DFT results

- amorphous InGaZnO4 of low density (4.75 g/cm³), Zn atom (bonded to 3 O; to 4 O without the defect; 2.56 Å from the defect) at an O vacancy (charge 0; the missing O was bonded to 1 In and 2 Zn; nearest metals In at 2.0 Å, Zn at 2.2 Å, Zn at 2.6 Å, Ga at 3.1 Å and Ga at 3.3 Å): LAK on r²SCAN geometries (remark: such values missed their lab check; a learned potential made the glass; includes a lasting rearrangement of the glass) nuclear quadrupole coupling constant C_Q of ⁶⁷Zn 47.4 MHz